Calculated properties

bare Si(100), with buckled dimers (p(2×2)), one impact of a neutral 5 eV F atom, incident along the normal, on a line that passes 1.79 Å from Si at the top and 0.84 Å from Si 1.4 Å below the top, slab at 0 K, depths below the host's highest atom, negative above it
functional: r2SCAN molecular dynamics
remark: one trajectory, not a mean
r(projectile–nearest atom) at t = 1.2 fs: 3.33 Å
r(projectile–nearest atom) at t = 9.1 fs: 2.81 Å
r(projectile–nearest atom) at t = 16.6 fs: 2.31 Å
r(projectile–nearest atom) at t = 23.6 fs: 1.83 Å
r(projectile–nearest atom) at t = 30.6 fs: 1.46 Å
r(projectile–nearest atom) at t = 32.9 fs: 1.45 Å